First-principles data

In2MnF8 (space group C2/m, #12) by r2SCAN+U => absolute value of the nuclear quadrupole coupling constant of indium 164 MHz, maximum indium nuclear quadrupole resonance (NQR) frequency 27.1 MHz
ZnIn2SnF6 (space group R-3) by DFT (r2SCAN) => absolute value of the nuclear quadrupole coupling constant of indium 294 MHz, maximum indium nuclear quadrupole resonance (NQR) frequency 49.0 MHz, EFG tensor eigenvalue V_zz for Sn -15.6 ×10²¹ V/m², η of the EFG at Sn 0.00, EFG tensor eigenvalue V_zz for F -4.72 ×10²¹ V/m², η of the EFG at F 0.95
CuPdTaTi (space group P4mm, #99) by DFT (r2SCAN) => absolute value of the nuclear quadrupole coupling constant of tantalum 664 MHz, maximum tantalum nuclear quadrupole resonance (NQR) frequency 142 MHz, EFG tensor eigenvalue V_zz for Pd -6.08 ×10²¹ V/m², η of the EFG at Pd 0.00, absolute value of the nuclear quadrupole coupling constant of palladium 97.0 MHz, maximum palladium nuclear quadrupole resonance (NQR) frequency 29.1 MHz
ZnAgKS2 (space group Cmme, #67) by r2SCAN+rVV10 => absolute value of the nuclear quadrupole coupling constant of sulfur 4.71 MHz, maximum sulfur nuclear quadrupole resonance (NQR) frequency 2.47 MHz
In2AgSr3Ba3 (space group P-62m, #189) by DFT (r2SCAN) => absolute value of the nuclear quadrupole coupling constant of indium 290 MHz, maximum indium nuclear quadrupole resonance (NQR) frequency 48.3 MHz
Au2MgSr (space group Pnma, #62) by DFT (r2SCAN) => absolute value of the nuclear quadrupole coupling constant of magnesium 3.79 MHz, maximum magnesium nuclear quadrupole resonance (NQR) frequency 1.08 MHz
HgBaRbBr5 (space group C2/c, #15) by r2SCAN+rVV10 => absolute value of the nuclear quadrupole coupling constant of barium 58.6 MHz, maximum barium nuclear quadrupole resonance (NQR) frequency 29.3 MHz
Ir4ScSr2Ge3 (space group P-4m2, #115) by DFT (r2SCAN) => absolute value of the nuclear quadrupole coupling constant of scandium 8.77 MHz, maximum scandium nuclear quadrupole resonance (NQR) frequency 1.88 MHz